Calculated properties

We ran HSE06 hybrid DFT on MoW₂Pt₆Cu₃ (Cmmm) (remark: doubtful: it includes the strain energy of another functional's geometry) and found that its enthalpy of mixing ΔH_mix from the P4/mmm end members WPt₂Cu and MoPt₂Cu is -2.007 meV atom⁻¹.